EAM (force field) gives PdCo5 (P4/mmm) (ε_biax = +1.5% in the (110) plane) a strain energy Es of 2.570 meV per atom and a mean biaxial stress (tension positive) of 2.191 GPa.
r²SCAN+D3(BJ) gives PtIn2GeO6 (R3) (+2.4% uniaxial strain along [0001]) a strain energy Es of 2.524 meV per atom and a uniaxial stress σ (positive in tension) of 2.895 GPa.
SevenNet-0 (machine-learned potential) gives monoclinic Cu2GeS3 (+1.12% [001]/[010] shear strain) a strain energy Es of 0.164 meV per atom and a shear stress σs of 0.250 GPa.
MACE-MPA-0 (machine-learned potential) gives AlCr2TiC2 (P63/mmc) (ε_[0001] = +2%, uniaxial) a strain energy Es of 3.150 meV per atom and a uniaxial stress σ (positive in tension) of 4.786 GPa.
MEAM (force field) predicts that Pd5Cu3 (P4/mmm) (+2.25% shear strain between [100] and [001]) has a strain energy Es of 1.677 meV per atom and a shear stress σs of 1.808 GPa.
PET-OMAD-S (machine-learned potential) gives CuAg (P4/mmm) (ε_[100] = +1%, uniaxial) a strain energy Es of 0.319 meV per atom and a uniaxial stress σ (positive in tension) of 0.554 GPa.
hybrid DFT (HSE06) predicts that Al8Cu (I4/mmm) (under biaxial strain of +2% in the (001) plane, other dimensions fixed) (remark: doubtful) has a strain energy Es of 8.712 meV per atom.
PET-OMat-S (machine-learned potential) gives Fe2ThSi2 (I4/mmm) (ε_[100] = -3.6%, uniaxial) a strain energy Es of 12.97 meV per atom and a uniaxial stress σ (positive in tension) of -7.175 GPa.
MEAM (force field) gives MnCr2 (C2/m) (ε_biax = +1.5% in the (010) plane) a strain energy Es of 4.189 meV per atom and a mean biaxial stress (tension positive) of 3.502 GPa.
revTPSS predicts that SiP2O7 (P63/m) (ε_biax = +2% in the (0001) plane) has a strain energy Es of 3.195 meV per atom and a mean biaxial stress (tension positive) of 2.716 GPa.
GFN1-xTB (tight binding) predicts that 4H-Ge (P63/mmc) (+1.5% [0001]/[11-20] shear strain) has a strain energy Es of 0.472 meV per atom and a shear stress σs of 0.419 GPa.
SevenNet-l3i5 (machine-learned potential) predicts that Pt4Rh5 (I4/mmm) (ε_[110] = +0.75%, uniaxial) has a strain energy Es of 0.346 meV per atom and a uniaxial stress σ (positive in tension) of 1.001 GPa.